Relaxed structures from a DFT study of interstitial Ar in ScAl7N8 (Cm)

They can include metastable forms and reference structures, such as a clean host or a free molecule. Learned potentials proposed many of the starting structures, and made any amorphous part.

A periodic cell (Al28ArN32Sc4, charge +1, net moment 1 μB), relaxed in HSE06:
65
Lattice="-5.0116 6.3218 5.4805 5.0116 6.3218 -5.4805 -5.0257 6.3218 -5.484" pbc="T T T"
Al 0.049 11.138 -8.297
Al -2.256 9.479 -7.461
N -0.409 9.517 -7.531
Al 2.362 9.5 -7.501
Al -2.426 12.644 -7.301
N -0.525 12.683 -7.342
Ar -4.043 10.193 -5.779
N -2.939 6.389 -5.473
Sc 0.006 9.507 -5.512
N 2.078 9.497 -5.503
N -2.879 12.625 -5.465
Al -4.999 15.839 -5.472
N -3.047 15.825 -5.467
N -2.132 9.41 -5.436
Sc -5.035 12.626 -5.441
Al -2.452 14.231 -4.579
N -5.598 17.364 -4.561
Al -2.276 7.803 -4.47
N -0.393 7.78 -4.459
Al 2.369 7.809 -4.466
N -5.778 8.018 -4.487
Al -2.163 11.191 -4.457
N -0.304 11.247 -4.461
N -5.619 14.331 -4.547
N -5.931 11.096 -4.421
N -3.095 4.823 -2.793
Al -0.026 4.755 -2.764
N -3.074 7.942 -2.771
Al -5.009 7.968 -2.782
Al -5.052 11.071 -2.772
N -3.08 11.064 -2.804
Al -4.967 14.216 -2.81
N -3.107 14.188 -2.804
N 1.966 4.732 -2.738
Al 0.048 7.89 -2.661
N 1.926 7.893 -2.649
Al 0.051 11.123 -2.637
N -0.782 3.171 -1.922
N -0.618 6.315 -1.894
N -5.635 9.511 -1.947
Al -2.453 9.506 -1.857
Al -2.527 12.655 -1.863
N -0.649 12.692 -1.922
Al -2.511 6.358 -1.847
Al -7.519 9.509 -1.827
N -0.543 9.504 -1.834
Al -7.448 12.701 -1.805
N -5.54 12.678 -1.836
Sc 0 0.107 -0.005
Al -1.069 3.213 0.022
Al -4.966 6.431 -0.028
N -3.074 6.434 -0.031
Sc -5.01 9.519 -0.022
N -2.952 9.52 -0.034
Al -4.964 12.621 -0.008
N -3.056 12.613 -0.021
Al -2.473 7.968 0.91
Al -7.488 11.11 0.899
Al -2.451 11.062 0.908
Al -2.75 4.91 1.036
N -5.592 7.868 0.966
N -5.612 11.172 0.957
Al -5.034 7.941 2.741
N -3.069 7.951 2.764
N -3.105 4.805 2.88

A periodic cell (Al28ArN32Sc4, charge +1, atomic moments summing to 0.8 μB), relaxed in r2SCAN with forces of up to 0.21 eV/Å left:
65
Lattice="-5.0116 6.3218 5.4805 5.0116 6.3218 -5.4805 -5.0257 6.3218 -5.484" pbc="T T T"
Al 0.048 11.141 -8.298
Al -2.257 9.477 -7.454
N -0.409 9.517 -7.538
Al 2.359 9.499 -7.501
Al -2.425 12.641 -7.299
N -0.524 12.685 -7.343
Ar -4.05 10.207 -5.772
Sc -5.02 6.431 -5.489
N -2.93 6.388 -5.473
Sc 0.002 9.506 -5.515
N 2.086 9.494 -5.506
N -2.869 12.623 -5.463
Al -5 15.84 -5.473
N -3.048 15.823 -5.467
N -2.134 9.413 -5.44
Sc -5.031 12.628 -5.44
Al -2.451 14.23 -4.578
N -5.6 17.362 -4.56
Al -2.276 7.811 -4.475
N -0.391 7.772 -4.453
Al 2.374 7.809 -4.465
N -5.775 8.023 -4.484
Al -2.156 11.182 -4.461
N -0.295 11.251 -4.459
N -5.621 14.335 -4.546
N -5.94 11.094 -4.414
N -3.095 4.823 -2.792
Al -0.025 4.753 -2.766
N -3.072 7.943 -2.774
Al -5.004 7.968 -2.782
Al -5.049 11.069 -2.77
N -3.082 11.066 -2.81
Al -4.97 14.215 -2.81
N -3.109 14.187 -2.803
N 1.962 4.731 -2.733
Al 0.047 7.889 -2.655
N 1.925 7.89 -2.648
Al 0.051 11.124 -2.635
N -5.64 9.509 -1.954
N -0.784 3.171 -1.922
N -0.622 6.311 -1.897
Al -2.454 9.509 -1.862
Al -2.528 12.652 -1.863
N -0.653 12.692 -1.925
Al -2.512 6.361 -1.849
Al -7.521 9.507 -1.826
N -0.544 9.505 -1.834
Al -7.45 12.704 -1.806
N -5.54 12.676 -1.838
Al -1.061 3.214 0.023
Al -4.966 6.432 -0.03
N -3.073 6.436 -0.031
Sc -5.012 9.517 -0.024
N -2.947 9.522 -0.039
Al -4.965 12.618 -0.012
N -3.056 12.613 -0.02
Al -2.473 7.972 0.91
Al -7.489 11.108 0.899
Al -2.451 11.06 0.913
Al -2.76 4.907 1.034
N -5.593 7.863 0.972
N -5.615 11.176 0.959
Al -5.032 7.941 2.745
N -3.073 7.952 2.763
N -3.105 4.805 2.881
